Simulation summary

Q: What does LAK ΔSCF on r2SCAN geometries give for a W atom (bonded to 3 O at 2.06 to 2.26 Å and 5 W at 2.69 to 3.20 Å; bonded to the added O; in the electrode's outer plane) at interstitial O (1.4 Å outside the electrode's outer plane) in a stack of metal-insulator-metal stack (amorphous HfO$_2$, W(110) electrodes, O excess of 6.2 atoms/nm²) (remark: atoms' shifts narrowly missed their lab check; one small model of the interface; the stack has a lower, rebuilt form)?
A: The W 4f7/2 CEBE (zero at E$_F$, scale calibrated to one measured line) is 31.82 eV and the W 4f XPS chemical shift from the mean line of the electrode interior in the defect-free stack is 0.66 eV.

Task: estimate the r2SCAN ΔSCF on r2SCAN+rVV10 geometries result for a surface W atom (bonded to 2 O and 10 W, and to N of the adsorbate; 1.1 Å below the adsorbate-free surface's top heavy atom) beside the adsorbed product of the step NH3 → NH2* + H* (NH3 dissociates at a bond to H) on half-monolayer (2×1) phase of O in triply coordinated sites on W(110) (adsorbed at an areal density of 0.88/nm²) (remark: its lab check passed, but had no case like this; the product may have lower forms).
Answer: binding energy of the W 4f7/2 photoemission line (zero at the Fermi level, calibrated using one measured line) 31.83 eV, W 4f7/2 CLS relative to the substrate component 0.44 eV, initial-state contribution to the substrate-referenced tungsten 4f7/2 binding-energy shift 0.50 eV and screening component of the substrate-referenced tungsten 4f7/2 binding-energy shift -0.06 eV